First-principles data

Al2PAs in R3m was studied in DFT-LDA, where its formation enthalpy equals -0.53 eV/atom.